When the second transition state in the aqueous cleavage of the Ge-Ge bond of Ge(OH)2F-GeH3 (a cluster model of germanium) by F⁻ (3 further explicit waters, etchant at 1 mol/L, associative path; at this point: Ge-F forms) is calculated with B3LYP-D4/C-PCM, the r(Ge–Ge_leaving) is 2.439 Å, the magnitude of the imaginary frequency ν‡ is 164 cm^-1, the forming Ge–F bond distance is 2.430 Å and the angle between the incoming and leaving groups at the reaction center is 163 deg.